Compound, Symmetry, Case, Theory, Result
tetragonal tribarium silicate (Ba3SiO5), "I4/mcm, no. 140", (100) facet, r2SCAN+rVV10, surface formation energy 0.95 J m-2
rhombohedral Al3CuTi2, "R-3m, no. 166", -, r²SCAN, bulk modulus K 127 GPa